Computed values

Mg₃CrTa₃N₈ (space group R-3m) was studied in r2SCAN meta-GGA, where its Bader volume averaged over Mg sites equals 4.8 Å³, its Bader volume averaged over Cr sites equals 7.8 Å³, its Bader volume averaged over Ta sites equals 9.5 Å³ and its Bader volume averaged over N sites equals 14.0 Å³.
Ca2IrPtZn (space group Imm2) was studied in r2SCAN meta-GGA, where its interband part of Im ε(ω) at a photon energy of 0.5 eV equals 23, its interband part of Im ε(ω) at a photon energy of 0.75 eV equals 26, its interband part of Im ε(ω) at a photon energy of 1 eV equals 18, its interband part of Im ε(ω) at a photon energy of 1.25 eV equals 15, its interband part of Im ε(ω) at a photon energy of 1.5 eV equals 17 and its interband part of Im ε(ω) at a photon energy of 2 eV equals 14.
Within r2SCAN+rVV10 shifted to the HSE06 gap, MnS2 (space group P63mc) is found to have an ordinary index n_o at 589 nm (E ⊥ c) of 4.28 and a c-axis refractive index at 589 nm of 3.73. As measured, MnS2 (hauerite, Pa-3) has a refractive index of 2.69 (at 671 nm) and a refractive index of 2.69 (single crystal, at 671 nm, lithium light).
Rb2Tl2Te3 (space group C2/m) was studied in r2SCAN+rVV10, where its PDOS(E_F) of thallium 6s orbitals per eV per atom of Tl equals 0.014, its PDOS(E_F) of thallium 6p orbitals per eV per atom of Tl equals 0.004, its PDOS(E_F) of tellurium 5s orbitals per eV per atom of Te equals 0.001 and its PDOS(E_F) of tellurium 5p orbitals per eV per atom of Te equals 0.032.